formula & space group & method & volume [Å³/atom] \\
\hline
Pt2NiCu3 & I41/amd & DFT-r2SCAN & 13 \\
ordered MoS$_{1.5}$Se$_{0.5}$ & Pmc2$_{1}$ & rVV10 & 19 \\